HCOO on the Ir(211) surface at a hexafluoroacetylacetonate precoverage of 1.6 nm⁻², 1.82 nm² cell, hfac: hexafluoroacetylacetonate by optB88-vdW//rev-vdW-DF2 (remark: the same calculation in rev-vdW-DF2 missed its lab check on clean surfaces) => formation energy taking H2O(g), CH4(g) and H2(g) as reference states 0.32 eV
second intermediate of the Ge(OH)3–OGe(OH)3 cluster (modelling GeO2) during hydrolytic cleavage of its Ge–O bond in water, 4 further explicit waters, in pure water, associative path; at this point: adduct by B3LYP-D4/C-PCM => Ge(central)–O(leaving) bond length 1.956 angstrom
interstitial-type H defect near the boundary of non-crystalline La2O3 on non-crystalline HfO2, host a-La2O3, depth from interface 1: 0.7 Å, bonded neighbors: 1 O at q = +1, 1 Hf and 2 La at q = -1 by HISS (remark: one site in one model; a metastable level in HSE06; its depth differs with its charge; the same calculation in HSE06 missed its lab check) => defect level (+1/0) above EV of a-La2O3 5.21 eV
4H-carborundum, Ti dopant on a Si site next to a Sc dopant on a Si site, 4H, q = 0, S = 1/2, Si(k)–Si(k) sites, approx. C1 symmetry by hybrid DFT (HSE06) => integrated spin density summed over all C sites 0.87 electrons, integrated spin density summed over all Sc sites 0.10 electrons, integrated spin density summed over all Si sites 0.03 electrons, integrated spin density summed over all Ti sites 0.00 electrons
monoclinic zirconium oxide (space group P21/c), O vacancy next to a La dopant on a Zr site, charge +2, spin 1/2, on the O site with 3 Zr at a mean 2.09 Å, about C1 symmetry, nucleus: Zr with 7 O at 2.07 to 2.22 Å, 4.37 Å from the atom with the most spin by r2SCAN on HSE06 geometries => quadrupole interaction constant eQV_zz/h for zirconium-91 -40.0 MHz, net unpaired spin inside the atomic Voronoi polyhedron 0.000 electrons
near-interface N_O in an a-HfO2/a-InGaZn4O7 stack, 1.7 Å from interface 2 in a-HfO2, coordinated by 3 Hf by hybrid DFT (HSE06) (remark: one site in one model; one charge is only metastable; includes a wider rearrangement of the stack; not converged with the cell's size; this method missed its lab check) => defect level (+4/+3) above EV of a-InGaZn4O7 3.19 eV, thermodynamic transition level (+4/+3), energy below the conduction band minimum of amorphous InGaZn4O7 -0.72 eV, defect level (+4/+3) above EV of a-HfO2 3.16 eV, thermodynamic transition level (+4/+3), energy below the conduction band minimum of amorphous HfO2 2.39 eV
regular Si-Si bond with added Cl near the interface of nitrided SiO2 on Si(001), at a depth of 1.2 Å in the Si from interface 1 by hybrid DFT (HSE06) (remark: one site in one model; the defect moves or rebonds away from this site) => integrated spin density in charge state 0 1 Bohr magnetons, minimum bond length at the Cl atom (Cl–Si bond), charge state 0 2.149 angstrom, IAO-based partial atomic charge on Cl at total charge 0 -0.32 e, Hirshfeld spin moment of the Si atom carrying the most spin, charge state 0 0.42 Bohr magnetons
hydroxylated anatase TiO2(001) surface (4.7 terminal OH/nm²), Cl atom (bonded to Zr) of intact adsorbed ZrCl4, areal coverage of 0.78 per square nanometer by r2SCAN ΔSCF on r2SCAN+rVV10 geometries (remark: its lab check passed, but had no case like this; the real surface's full reconstruction is left out) => Cl 2p3/2 binding energy (referenced to the vacuum level of the adsorbate-free surface, calibrated to one measured line) 203.17 eV